Simulation summary

(100) face of Cu2O with 5.6 bridging OH groups per square nanometer, as a model of natively oxidized copper, against methylated amorphous SiO2 with 2.8 Si-CH3 and 1.4 OH groups per square nanometer, as a model of SiOCH, initial uptake of bis(ethylcyclopentadienyl)ruthenium after the inhibitor bis(dimethylamino)dimethylsilane (100 Pa; a layer with a one-molecule gap in each cell wherever it stays, which leaves SiOCH with none), p_precursor = 10 Pa | transition-state theory on HSE06-D3(BJ)//r2SCAN+rVV10 (no better than guessing on published processes) (remark: r2SCAN+rVV10 missed its lab check on sticking probabilities; first steps on ideal surfaces, not a film's selectivity; one patch of a glass that a learned potential made; the limits are for a further step that takes 1 s or no time; the slab may have a lower form; this approach missed its lab check on selectivity; uptake on SiOCH may be too high; uptake on oxidised Cu is rough) | lower limit of log10 of the uptake rate on oxidised Cu over that on SiOCH at 150 °C 10.4 | upper limit of log10 of the uptake rate on oxidised Cu over that on SiOCH at 150 °C 22.8